First-principles data

rhombohedral La2Ge2Te [No. 166] was studied in PET-OMat-S (machine-learned potential), where its incompressibility equals 53 GPa.